Calculated properties

DD-r2SCAN gives a N substitutional on O next to Cu at an interstitial site in monoclinic hafnium dioxide (lowest formation energy configuration for each q) (remark: its two charges lie on unlike sites or axes; not checked against measurements) a transition level above valence band (+1/0) of 2.85 eV, a pressure coefficient of the transition level's height above the valence band (+1/0) of 6 meV/GPa and a pressure coefficient of the transition level's depth below the conduction band (+1/0) of 2 meV/GPa.
DFT-HSE06 predicts that interstitial Zn in 4H-SiC [P63mc] (remark: a lower state may be missing; the host's gap may be too narrow; this method missed its lab check) has a transition level above valence band (+2/0) of 2.57 eV and a transition level below conduction band (+2/0) of 0.57 eV.
r2SCAN+rVV10+SOC predicts that Ga on S's site in free-standing monolayer 2H-MoS2 (remark: such values missed their lab check) has a transition level above valence band (+1/0) of 0.43 eV, a transition level below conduction band (+1/0) of 1.30 eV, a transition level relative to the vacuum level (+1/0) of -5.70 eV, a transition level above valence band (0/-1) of 1.39 eV, a transition level below conduction band (0/-1) of 0.34 eV and a transition level relative to the vacuum level (0/-1) of -4.73 eV.
DFT-r2SCAN gives H at an interstitial site next to H at an interstitial site in β-silicon nitride (lowest formation energy configuration for each q) (remark: the pair may not be bound; not checked against measurements) a transition level above valence band (0/-2) of 4.45 eV, a pressure coefficient of the transition level's height above the valence band (0/-2) of 22 meV/GPa and a pressure coefficient of the transition level's depth below the conduction band (0/-2) of -8 meV/GPa.
DFT-HSE06 predicts that a Be substitutional on Zr in monoclinic zirconium oxide (remark: the host's gap may be too narrow) has a transition level above valence band (+2/+1) of 1.00 eV and a transition level below conduction band (+2/+1) of 4.27 eV.
dielectric-dependent range-separated hybrid r2SCAN predicts that F-for-S substitution in a freestanding 1T-phase ZrS2 monolayer (remark: a shallow level, mostly set by the cell's size; depends on the cell's size; such values missed their lab check) has a transition level above valence band (+1/0) of 2.24 eV, a transition level below conduction band (+1/0) of 0.62 eV and a transition level relative to the vacuum level (+1/0) of -5.27 eV.
DFT-HSE06 predicts that an As substitutional on N in boron nitride (BN) [F-43m, #216] (remark: a charge may not be stable; the host's gap may be too narrow) has a transition level above valence band (+2/+1) of 0.07 eV and a transition level below conduction band (+2/+1) of 5.72 eV.
r2SCAN with HSE06 band edges gives As at an interstitial site in rock-salt magnesia (remark: a lower state may be missing; the host's gap may be too narrow) a transition level above valence band (+1/-1) of 3.97 eV and a transition level below conduction band (+1/-1) of 2.56 eV.
DD-r2SCAN predicts that antisite Zn on the In sublattice in IGZO (InGaZnO4) [P2/m, #10] (cation-ordered cell, minimum-energy defect configuration for every charge state) (remark: not checked against measurements) has a transition level above valence band (+1/0) of 0.70 eV, a pressure coefficient of the transition level's height above the valence band (+1/0) of -25 meV/GPa and a pressure coefficient of the transition level's depth below the conduction band (+1/0) of 48 meV/GPa.